| compound | symmetry | case | method | remark | result |
|---|---|---|---|---|---|
| WMoB | Fmmm, No. 69 | (111) slab | r2SCAN | - | work function Φ 4.19 eV |
| BiSc3Te2 | R-3m, No. 166 | (01-12) slab | r2SCAN | on (01−12), next to Sc | H2 dissociation barrier relative to the adsorbed molecule at the r2SCAN level 0.17 eV; r²SCAN transition state energy for dissociative chemisorption of H2 -0.07 eV; adsorption energy ΔE_ads of H2 dissociated into neighboring fragments, calculated with r2SCAN -0.41 eV |
| Sr3Pb2MgO8 | Pm | (211) surface | r2SCAN | may be polar | surface formation energy 0.88 J/m² |
| CdIn4As4Se | R3m, No. 160 | - | r2SCAN+rVV10 | - | enthalpy of formation -0.42 eV atom⁻¹ |
| ferroelectric LiTaO3 | R3c | - | TASK | - | computed difference between the minimum direct gap and the fundamental gap with the TASK functional 0.03 eV |
| BaSr4O5 | R-3m | - | r2SCAN | - | volume per atom 17.9 Å^3/atom |
| Na2CuP | Cmcm, No. 63 | - | DD-r2SCANH with spin-orbit coupling | - | computed electronic band gap 1.38 eV |
| PrRhI | P4/nmm | - | r2SCAN+D4 | - | enthalpy of formation -0.97 eV atom⁻¹ |